First-principles data

Al₂PSb (I4̄2d), sulfur-for-antimony substitution, 1 out of 10 | DFT (PBEsol) (remark: doubtful) | energy of substitution -0.59 eV
Ge₃Si₇C₂ (Cm) | DFT (LDA) | density of states within about 0.4 eV of the Fermi energy 0.067 states/eV per atom
PtSTe (P2₁/m) | HSE12+SOC | computed bandgap energy 0.00 eV
Y₂Co₂Zn (P4/mbm), aluminum-for-zinc substitution, 1 out of 6 | DFT (r2SCAN) (remark: doubtful: the cells may be in different spin or electronic states, so their differences needn't come from the stated change) | energy of substitution -2.09 eV